Computed values

Within PET-OMat-S (machine-learned potential), MoPAs in C2/m is found to have a formation energy from the elements of -0.38 eV atom⁻¹.